Calculations on HfMg [P4/nmm] with optB86b-vdW yield a Hf d partial density of states at the Fermi level of 0.67 per eV per Hf atom.